crystal	case	method	remark	impurity segregation energy from the most stable site in the ruthenium bulk (negative if the impurity is bound) [eV]
interstitial O at the asymmetric 53° GB in hexagonal close-packed Ru with boundary planes (12 -10 -2 3)/(-4 -6 10 13)	MLIP stability rank 135/161 (rank 1 most stable), solute coverage 0.77 atoms/nm²	DFT (r2SCAN)	not checked against measurements; may depend on the cell's size	-0.12